First-principles data

At the PBEsol ΔSCF on r2SCAN geometries level, an aluminum–tin defect pair (Al_{Zn}–Sn_{Zn}) in zincite (zinc monoxide) (charge +1, atom: Al with 4 O at 1.76 to 1.80 Å, part of the defect) (remark: such values missed their lab check, which had only other elements) shows an Al 2p core-level binding energy shift relative to substitutional Al on the Zn site in charge state +1 of -0.17 eV.
At the HSE06 ΔSCF on r2SCAN geometries level, a carbon–germanium defect pair (C_{N}–Ge_{Al}) in wurtzite aluminium nitride (charge 0, atom: Al with 3 N at 1.90 to 1.91 Å and 1 C at 1.92 Å, 1.9 Å from the defect) (remark: such values missed their lab check, which had only other elements) shows an E_B(Al 2p) − E_B(Al 2p, perfect crystal) of -0.63 eV.
According to HSE06 ΔSCF on r2SCAN geometries, Ge on Al's site next to a vacancy of O in alpha-Al2O3 in R-3c (charge -1, atom: Al with 5 O at 1.86 to 2.01 Å, 1.8 Å from the defect) (remark: such values missed their lab check, which had only other elements) has an E_B(Al 2p) − E_B(Al 2p, perfect crystal) of -1.35 eV.
According to HSE06 ΔSCF, an Al atom (bonded to 5 O at 1.78 to 1.95 Å; 1.9 Å into the amorphous Al2O3 from the interface) in a stack of Al2O3 on InGaZnO4 (both amorphous) (remark: atoms' shifts narrowly missed their lab check; one small model of the interface; the frozen core made Al's shifts 12% off in test molecules) has an Al 2p core-electron binding energy shift (ΔCEBE), with the a-Al2O3 interior average set to zero of -0.29 eV.